C2H4* → CH2CH* + H* on the Al-terminated θ-CuAl2(001) surface | RPBE//rev-vdW-DF2 | E_TS − E_IS, with the adsorbed reactant as initial state 1.50 eV | E_TS − E(gas-phase reactant) 0.82 eV
gaseous PtMe2⁺, doublet, cation of: dimethylplatinum | ωB97X-D3(BJ) | Pt Hirshfeld charge 0.74 e | Hirshfeld partial charge on each Me ligand 0.13 e | unpaired spin population on platinum from Hirshfeld analysis 0.88 | Hirshfeld spin on each CH₃ ligand 0.06
TaN (P-6m2), WC-type structure, under a constant hydrostatic tension of 2 GPa, in tension along [0001], other stresses relaxed, stress and strain counted from the hydrostatic state | DFT (r2SCAN) (remark: not checked against measurements; approximate; only a few wavevectors were tested) | true stress at the onset of the first instability (soft phonon mode) 86.0 GPa | tensile ε_eng at instability onset 15.0 %
reaction [VO2F2]⁻ + H2O ⇌ [VO2F2(OH)]²⁻ + H⁺ in aqueous solution | ωB97M-V/SMD//B3LYP-D4 with 12 explicit outer waters (remark: this method missed its lab check; the method's mean absolute error on like measurements is 1.6 log units) | acid ionization constant (pK_a) at 25 °C 7.1 | standard Gibbs energy of reaction (Δ_rG°) at 25 °C 40.6 kJ/mol
one Co atom adsorbed on free-standing monolayer h-BN perforated by a six-atom (one-ring) hole, at the site where it adsorbs | r²SCAN+rVV10 (remark: this method missed its lab check) | absolute out-of-plane displacement from the sheet mid-plane 0.00 Å
gaseous tris(isopropylcyclopentadienyl)lanthanum (La(iPrCp)3), C atom (bonded to 3 C and La; one of 3 alike), isolated molecule | r²SCAN+rVV10 | smallest bonded C–C distance 1.41 Å | largest bond length d(C–C) 1.51 Å | d_C-La 2.84 Å
reaction Pt(CH3)2(cod)(g) + SiH3CH3(g) → PtSi(s) + 11/2 C2H2(g) + 13/2 H2(g), cod: 1,5-cyclooctadiene | CCSD(T) with measured sublimation enthalpies and rev-vdW-DF2's formation energy of the solid | enthalpy of reaction at 298 K 10.78 eV
amorphous In-Ga-Zn oxide (In:Ga:Zn = 10:1:1), O atom (of a hydroxyl; neighbours In at 2.08 Å (which has 5 O), In at 2.20 Å (6 O), In at 2.58 Å (7 O); H at 0.990 Å; 0.99 Å from the defect) at interstitial H (charge -1; as a hydroxyl; nearest metals In at 2.6 Å, In at 2.7 Å, In at 2.7 Å, In at 2.8 Å and In at 2.9 Å) | r²SCAN ΔSCF (remark: a learned potential made the glass; it may ionize in a larger cell; metals trap two of the electrons, and in HSE06 such forms are almost never as stable as charge +1; without the cell's charged background, about 0.2 eV higher per unit of positive charge) | O 1s BE shift vs. mean O BE of the defect-free film 0.45 eV
ion-pair production in the gas phase (e + TiF2(OH)2 → TiF2(OH)⁺ + OH⁻ + e) | CCSD(T)//ωB97X-D3(BJ) (remark: not checked against measurements) | minimum energy thermochemically required for the reaction at 0 K 11.48 eV
the reaction MoOCl3* → MoCl3* + O* on Mo/Si-terminated tetragonal MoSi2(110) | harmonic transition-state theory on RPBE//rev-vdW-DF2 (remark: no saddle, as the path falls straight to the products) | log10 k_f(200 °C) in s⁻¹ 5.3 | log10 k_f(300 °C) in s⁻¹ 6.6 | log10 k_f(400 °C) in s⁻¹ 7.5 | lg(k_rev/s⁻¹) at 300 °C, site-normalised, unit coverages 8.0 | base-10 logarithm of the reactive sticking coefficient at 300 °C 0.0
OH-terminated amorphous SiO2 (4.1 OH nm⁻²), etch step (*O)SiF3 + CH2F2(g) → *OCH2F + SiF4(g) (CH2F2 breaking the last Si-O back bond; once the site has reacted with 2 HF), Si site with initial Si-F bond lengths of 1.56, 1.57 and 1.57 Å and Si-O of 1.60 Å, cleavage of the 1.60 Å bond, 1.45 nm² surface cell | r²SCAN+rVV10 (remark: one patch of a glass that a learned potential made; one site of one small amorphous model; the surface is metastable, as it has a lower form) | E_HOMO (slab, before reaction, vs. vacuum) -8.19 eV | E_LUMO − E_vac of the slab before reaction -1.76 eV | change in outward dipole moment per cell from the initial surface to the transition state -0.21 e Å
diffusion of the interstitial H along the Σ19 (331)[1-10] symmetric tilt grain boundary in diamond-cubic Si, in the +1 charge state | hybrid DFT (HSE06) (remark: not checked against measurements; no finite-size charge correction) | activation energy for migration along [1-10] 0.75 eV | activation energy for migration along [11-6] 0.93 eV | lowest activation energy for migration along the boundary minus that in the bulk 0.25 eV
α-aluminium oxide (#167), Li hopping between interstitial positions, path: the lowest for long-range travel within one plane, charge +1 | hybrid DFT (HSE06) (remark: not checked against measurements) | E_mig 2.53 eV
MgO(111) pre-fluorinated to 13.1 bridging F/nm², with 4.4 O/nm² subsequently replaced at 2 F per O, removal of one surface atom as MgF2(g), surface area of 0.92 nm² per cell | HSE06//r²SCAN+rVV10 (remark: not checked against measurements; a rebuilt layer, which a real surface needn't reach; an upper bound) | minimum removal energy over the sites sampled, any ligands coming from the surface 4.17 eV
dissociation of adsorbed CH2NH into adsorbed CHNH and H on the Al/Co-terminated CoAl(110) surface | optB88-vdW//rev-vdW-DF2 (remark: the same calculation in rev-vdW-DF2 missed its lab check) | E_TS − E_IS, with the adsorbed reactant as initial state 0.09 eV | E_TS − E(gas-phase reactant) -1.78 eV
Ru (0001), bare, reaction Hf(MeCp)2Me(OMe) → Hf(MeCp)2(OMe)* + Me* (Hf(MeCp)2Me(OMe) = methoxo(methyl)bis(methylcyclopentadienyl)hafnium) at a full inhibitor layer of acetylacetone (enol) (bound by Hacac → C5H7O2* + ½ H2; 2.5 per nm²), A = 1.57 nm² per cell | r²SCAN+rVV10 (remark: not checked against measurements) | reaction energy before product desorption, relative to the separated reactants -0.60 eV
gas-phase dissociative electron attachment e⁻ + Mn(MeCp) → Mn + MeCp⁻ | ωB97M-V//ωB97X-D3(BJ) (remark: not checked against measurements) | minimum energy thermochemically required for the reaction at 0 K 0.47 eV
gas-phase dissociation LaH(OMe)2⁻ → LaH(OMe) + OCH3⁻ | ωB97M-V//ωB97X-D3(BJ) (remark: not checked against measurements) | ΔE of dissociation at 0 K 3.77 eV
C substituting for one Si atom in the outermost atomic layer of Si-terminated TaSi2(10-12) | r²SCAN+rVV10 on rescaled rev-vdW-DF2 geometries (remark: the same calculation in rev-vdW-DF2 missed its lab check on pure metals) | substitutional incorporation energy (C supplied by gaseous CH4 minus 2 H2, displaced Si going to crystalline Si) 3.43 eV | ΔE_seg (this site minus the equivalent site at 4.2 Å depth) -1.07 eV
slab model of the tetragonal Hf0.5Zr0.5O2 (001) surface (P42/nmc, free-standing, 4 cation layers), indexed on a 3.6 × 3.6 × 5.2 Å cell, Hf and Zr in alternate planes, in-plane lattice relaxed, with areas as cut, bare | r²SCAN+rVV10 (remark: not checked against measurements; the film left that phase as it relaxed, and what it became depends on the search) | bond length averaged over cation layer 1 as counted from each of the two surfaces 2.066 Å | bond length averaged over cation layer 2 as counted from each of the two surfaces 2.117 Å
5-atom Mo cluster on hydroxylated monoclinic HfO2(-111), with 2.3 terminal OH and 2.3 bridging OH per nm², most stable structure located, not reacted with the substrate | DFT (PBEsol) (remark: the same calculation in r2SCAN+rVV10 missed its lab check; rests on an intact structure that is metastable against reacting with the surface; a cluster reacted with the surface in this method; the flat form isn't level) | average adatom–adatom binding energy per atom of the cluster, isolated-adatom reference (positive = attractive) 2.46 eV | E_detach (one atom to an isolated adatom) 2.98 eV | ΔE per atom relative to bulk metal 2.66 eV | mean adsorption energy per atom relative to free atoms (positive = exothermic) 4.46 eV | E_3 + E_2 − E_N (adsorbed clusters, N the total number of atoms) 3.56 eV
surface step SiI3(ads) → SiI2(ads) + I(ads) on CsCl-structured RuSi(110) with mixed Ru/Si termination | RPBE//rev-vdW-DF2 | E_TS − E_IS, with the adsorbed reactant as initial state 0.48 eV
Ba-doped tetragonal (P42/nmc) HfO2 with Ba on 3.12% of cation sites and compensating vacancies on 1.56% of O sites, epitaxially strained to the (001) plane of the polar phase at 0% biaxial strain, in its own lowest-energy orientation, single Hf31BaO63 SQS | r²SCAN+rVV10 (remark: this method missed its lab check; the tetragonal cell is distorted, and is tetragonal only on average) | energy difference from the polar Pca2_1 film, E − E_film(Pca2_1) 77.1 meV per formula unit
orthorhombic Pca2_1 Hf0.5Zr0.5O2 doped with Sn on 6.25% of the cation sites, with uncompensated vacancies on 3.12% of the O sites, cell relaxed to zero stress, single Hf15Zr15Sn2O62 SQS, all units switched together via the tetragonal structure | DFT (PBEsol) (remark: not checked against measurements; the tetragonal structure is distorted) | switching barrier E_b 62.3 meV per formula unit | energy offset of the reversed-polarization state from the starting state, without dopant migration 56.6 meV per formula unit | half the switched polarization along c 44.8 μC/cm²